amorphous C-Si-H (38 at.% Si and 9 at.% H, balance C, 2.538 g/cc); r²SCAN+rVV10 (remark: a learned potential made the glass); pressure: -6.0 GPa